Crystal  Symmetry  System  Method  Remark  Result  expt.
Al5 Cu1 Ni4  P3m1, trigonal  P = 2 GPa  hybrid DFT (HSE06)  -  density of states within about 0.2 eV of the Fermi energy 0.329 states/eV per atom  -
Fe6 Ni2 Pd1 Pt1  P4mm, tetragonal  -  WC  -  calculated bandgap 0.00 eV  -
Cd1 Sn1 Te2  P4/mmm, tetragonal  -  DFT (PBEsol)  -  V/N 28.6 Å³/atom  -
Pd3 Pt1 Se6 Te2  P1, triclinic  -  PET-OMAD-S (machine-learned potential)  -  V/N 20.5 Å³/atom  -
Nb3 S5  P1, triclinic  -  BLYP  -  calculated bandgap 0.00 eV  -
Ag2 Cl6 Li1 P1  R3, rhombohedral  -  hybrid DFT (HSE06)  doubtful: it includes the strain energy of another functional's geometry  ΔE_f -0.89 eV atom⁻¹  -
ZnTe  P6422  -  AM05  -  harmonic average of the effective mass of holes over crystal directions 0.102 mₑ  ZnTe (zincblende, F-43m): hole mass 0.65 m_e (300 K)
Cu2 Hg1 Se1 Si1 Te3  Cm, monoclinic  +3% (100) biaxial strain  MACE-MPA-0 (machine-learned potential)  -  V/N 28.7 Å³/atom  -
Ca1 F6 In1 V1  P312, trigonal  under uniaxial strain of +2% in the [0001] direction  BLYP  -  density of states within about 0.2 eV of the Fermi energy 0.916 states/eV per atom; spin polarisation of the electronic states near the Fermi level 100 %; highest spin magnetic moment among all atomic sites 1.829 Bohr magnetons  -
F8 Hf1 In2  C2/m, monoclinic  -  GW (G0W0 from r2SCAN)  -  calculated bandgap 6.32 eV  -
Ba4SnGe3O12  P1  -  hybrid DFT (HSE06)  -  a-axis lattice constant 4.509 angstrom; b-axis lattice constant 5.880 angstrom; cell length c 13.19 angstrom; crystal density 5.120 g cm⁻³; ⟨d_NN⟩ 1.949 angstrom; shortest Ge nearest-neighbour distance 1.714 angstrom  -
Al3S4  Cmmm  -  hybrid DFT (HSE06)  doubtful: it includes the strain energy of another functional's geometry  ΔE_f -0.98 eV atom⁻¹  -
MgCd3S4  R3m  -  PET-MAD-S 1.6 (machine-learned potential)  -  V/N 24.7 Å³/atom  -
H8 Si1  I-4m2, tetragonal  P = 0.5 GPa  GW (G0W0 from r2SCAN)  -  calculated bandgap 11.06 eV  -
Cu3 Sb1 Sn2  P4/mmm, tetragonal  -  OFR2  doubtful  density of states within about 0.2 eV of the Fermi energy 0.403 states/eV per atom  -
As6 In7 N1  R3m, rhombohedral  -0.8% (0001) biaxial strain  DFT (r2SCAN)  -  ΔE vs. the undeformed cell 1.454 meV atom⁻¹; mean in-plane normal stress in the tension-positive convention -1.022 GPa  -